DFT results

Q: What does r2SCAN+rVV10 give for the reaction Al-O + NH3 → Al-NH2 + H-O of one molecule with one Al-O bond in amorphous phase of Al3O3N (at one 1.77 Å bond picked as typical, with the attacked Al bonded to 3 O and 1 N, and the leaving O to 3 Al at angles of 112° and 114° to the bond, with the molecule beside it, before it reacts) (remark: a learned potential made the glass; other bonds change too)?
A: The Bader charge of the attacked Al is 2.46 e, the Bader charge of the leaving O is -1.68 e, the Bader charge of the molecule's N is -1.44 e and the Bader charge of the transferred H is 0.52 e.

Q: What does r2SCAN+rVV10 give for the reaction Al-O + HCl → Al-Cl + H-O of one molecule with one Al-O bond in amorphous phase of Al2SiO5 (at the TS of a representative 1.81 Å Al–O bond, attacked Al with 4 O neighbours, leaving O with 1 Si and 2 Al at 112°, 122° to the bond) (remark: a learned potential made the glass; other bonds change too)?
A: The Bader charge of the attacked Al is 2.50 e, the Bader charge of the leaving O is -1.58 e, the Bader charge of the molecule's Cl is -0.54 e and the Bader charge of the transferred H is 0.44 e.